Calculated properties

* (10$\bar{1}$0)-oriented Al$_3$AuLa$_3$Si$_2$ surface (space group #189), slab thickness = 12.5 Å: HISS (remark: doubtful: it includes the strain energy of another functional's geometry) E$_{surf}$ 0.94 J m⁻²
* (111)-oriented Ga$_2$Ti$_6$C surface (space group #225), slab thickness = 9.4 Å: PBEsol E$_{surf}$ 2.04 J m⁻²
* (100)-oriented ordered Cd$_{0.8}$Hg$_{0.2}$Se surface (space group #119), slab thickness = 4.3 Å: LDA (remark: doubtful: it includes the strain energy of another functional's geometry) E$_{surf}$ 0.41 J m⁻²
* (110)-oriented AlFe$_2$W surface (space group #123), slab thickness = 4.0 Å: HSEsol (remark: doubtful: it includes the strain energy of another functional's geometry) E$_{surf}$ 1.55 J m⁻²